Calculated properties

rev-vdW-DF2 gives an ordered monolayer of the alkyne C20H38 (R-C≡CH → RCC* + ½ H2, R = octadecyl) on bare Cu(100) (3.94 molecules per nm², 1 per cell) (remark: this kind of calculation missed its lab check) a SAM thickness (uncoated surface's top atom to molecules' top atom, H atoms excluded) of 17.6 Å.